We ran DFT-r2SCAN on an In atom (neighbours O at 2.03, 2.05, 2.08, 2.11 and 2.54 Å; nearest metal Zn at 3.05 Å; 3.33 Å from the defect) at an O vacancy (charge +1; the missing O was bonded to 3 In and 1 Zn; nearest metals In at 1.6 Å, In at 2.0 Å, In at 2.8 Å, Zn at 2.8 Å and Zn at 3.3 Å) in a-InGaZnO₄ at a low density of 5.24 g/cm³ (remark: a learned potential made the glass; this form is never the stable one in HSE06) and found that its site-projected s spin magnetisation (PAW sphere) is 0.002 electrons, its l = 1 projected spin population in the atom's PAW augmentation sphere is 0.001 electrons and its net spin of d character in the atom's projector augmented-wave sphere is 0.001 electrons.